{"compound": "HfSi5N8", "space_group": "Pm", "method": "PET-OMat-S+D3(BJ) (machine-learned potential)", "energy of formation [eV/atom]": -1.2}
{"compound": "PtCu", "space_group": "P4/mmm", "method": "PET-OMat-S (machine-learned potential)", "energy of formation [eV/atom]": -0.1}
{"compound": "ordered Zn0.2Hg0.8S", "space_group": "I-4m2", "method": "PBEsol", "energy of formation [eV/atom]": -0.3}
{"compound": "CaIn2C2", "space_group": "P2/m", "method": "r2SCAN+rVV10", "energy of formation [eV/atom]": 0.7}
{"compound": "SiCO4", "space_group": "P21", "method": "WC", "remark": "doubtful: it includes the strain energy of another functional's geometry", "energy of formation [eV/atom]": -1.9}
{"compound": "TiPtSSe3", "space_group": "P3m1", "method": "r2SCAN+D3(BJ)", "energy of formation [eV/atom]": -0.9}
{"compound": "In4Al2B2Sb3As5", "space_group": "C2", "method": "LDA", "energy of formation [eV/atom]": 0.0}
{"compound": "CdScS2Cl", "space_group": "P2/m", "method": "MS2", "remark": "doubtful: it includes the strain energy of another functional's geometry", "energy of formation [eV/atom]": -1.2}